Simulation summary

compound  space group  method  net magnetization [Bohr magnetons per atom]
In15BiLa15TlO48  P1, no. 1  hybrid DFT (HSE06)  0.00